compound; system; theory; remark; intensity-weighted harmonic frequency ΣI_iω_i/ΣI_i [cm^-1]
fully passivated Si(100)-2×1 with one NH2 on each dimer atom along one side of the row and one H on each along the other; "band of the antisymmetric deformation of CH3 bonded to N (mixed with the antisymmetric deformation of CH3 bonded to C; 6 modes per cell) at the reacting site after the step N-H* + Hf(NEtMe)4 → N-Hf(NEtMe)3* + HNEtMe, 1.2 nm² surface cell"; PBEsol; the product may have lower forms; 1412